Computed values

At the r²SCAN+rVV10 on r²SCAN geometries level, decohesion at a (111) layer of vanadium atoms substituting for rhodium in rhodium metal (Fm-3m) (vanadium sheet concentration 4.0/nm², equivalent to 1 in every 4 primitive planar cells, neutral supercell, split at an interlayer distance of 2.19 Å) (remark: the same calculation in r2SCAN missed its lab check; r2SCAN probably overstates the clean faces' magnetism) shows a change in the relaxed work of separation per V atom (its segregation energy from the crystal to the new surface, negative if it embrittles) of 0.38 eV and a relative change in the relaxed work of separation (from the pure crystal's) of 4.6 %.